First-principles data

AgAuTa, (110) slab, about 8 Å thick by DFT-PBEsol => vacuum work function 4.57 eV
AlZrMg, (10-10) slab, about 14 Å thick (on the ordered crystal's own axes), with Ga for the outermost Al by DFT-PBEsol => vacuum work function 3.83 eV
GaAgSc, (100) slab, about 9 Å thick ({11-20} on the underlying hexagonal axes), with Pd for the outermost Ag by DFT-HSE06 => vacuum work function 4.33 eV
AgPd2Sb, (110) slab, about 9 Å thick (on the ordered crystal's own axes), with Li for the outermost Ag by DFT-r2SCAN => vacuum work function 4.13 eV
GaCuY2(110) surface (P4/mmm), 4.9 Å film by DFT-PBEsol => vacuum work function 3.27 eV
RhIrLaSb2(100) surface (P4/nmm), 4.6 Å film by DFT-PBEsol => vacuum work function 3.73 eV
Pd4Sc3Mg2(0001) surface (P-3m1), 8.7 Å film by r²SCAN+SOC => vacuum work function 2.79 eV
YZr4N4 (I4/m), (001) surface, 9.1 Å film by WC => vacuum work function 1.99 eV
Al2AgAu2La(11-20) surface (P-3m1), 11.0 Å film by DFT-PBEsol => vacuum work function 4.08 eV
GaNi2La(10-10) surface (P6_3/mmc), 10.8 Å film by DFT-HSE06 => vacuum work function 3.40 eV
MnSnSe4 (P2/m), sheet, 2 layers by PBEsol+SOC => vacuum work function 5.61 eV
Ti6CSb2(111) surface (Fm-3m), 4.8 Å film by DFT-r2SCAN => vacuum work function 4.07 eV
Zn2Pt3(110) surface (P4/mmm), 7.9 Å film by DFT (LDA) => vacuum work function 5.14 eV
Ga3Pt2Sc3(10-10) surface (P-62m), 12.2 Å film by optB88-vdW => vacuum work function 3.94 eV
Ni2Si, (100) slab, about 8 Å thick, with Pt for the outermost Ni by DFT (LDA) => vacuum work function 5.31 eV
MgAg8Sn2 (C2/m), (110) surface, 11.8 Å film by HSE12s => vacuum work function 4.16 eV